DFT results

According to r²SCAN, PbRb2S4Th in No. 10 has a lattice constant a of 7.444 Å, a lattice constant b of 4.275 Å, a lattice constant c of 8.004 Å, a density of 5.051 g/cm³, a mean distance to the nearest neighbour of 2.963 Å and a β of the conventional cell of 107.6 °.
According to optB88-vdW, CuMgPd2 in No. 225 (remark: doubtful: it includes the strain energy of another functional's geometry) has a formation energy of -0.5 eV/atom.
At the r²SCAN level, Mo2TaZr in No. 225 shows a density of 11.00 g/cm³, a mean distance to the nearest neighbour of 2.833 Å, a lattice constant a of 6.543 Å and a mean distance from the Mo site to its 8 nearest neighbours of 2.833 Å.
At the HSE level, AuSiSr in No. 187 (remark: without LO-TO splitting) shows a highest zone-center phonon frequency of 273 cm-1.